Ni solute at the fcc Rh Σ3 (111)[1-10] STGB (coherent twin), replacing Rh, 5.33 solute atoms per nm² | r2SCAN meta-GGA (remark: the functionals differ on the solute's moment) | Ni solute magnetic moment 0.90 μ_B